* orthorhombic LaTiO3(001) surface: r2SCAN+U CO adsorption energy (ΔE_ads) at a cationic metal or metalloid center -1.26 eV
* ZrTi2O6 (Pbcn), (110) surface, on: cation: r2SCAN CO adsorption energy (ΔE_ads) at a cationic metal or metalloid center -0.60 eV
* Mn2O(BO3) (P21/c), (010) surface, on: cation: r2SCAN+U CO adsorption energy (ΔE_ads) at a cationic metal or metalloid center -0.51 eV
* strontium tin oxide Sr3Sn2O7 (Cmcm), (100) surface: r2SCAN CO adsorption energy (ΔE_ads) at a cationic metal or metalloid center -0.28 eV